1. InGaAlP3 (P3m1, #156), (11-20) surface, slab thickness = 4.0 Å: PET-OMAD-S+D3(BJ) (machine-learned potential) surface energy 0.93 J m⁻²